formula & system & functional & remark & core-level O 1s binding energy (from the vacuum level of the adsorbate-free surface, calibrated to one measured line) [eV] & core-level O 1s binding-energy shift (relative to the substrate's own line) [eV] \\
\hline
hydroxylated monoclinic HfO2(001), with 7.6 bridging OH per nm² & surface O atom (bonded to 2 Hf, and to Ta of the adsorbate; 0.6 Å below the adsorbate-free surface's top heavy atom; one of 2 alike) beside the adsorbed product of the step O-H* + Ta(NtBu)(NEt2)3 → O-Ta(NtBu)(NEt2)2* + HNEt2, coverage 0.95 per nm² & HSE06 ΔSCF on r²SCAN+rVV10 geometries & its lab check passed, but had no case like this; the product may have lower forms & 534.88 & -0.43 \\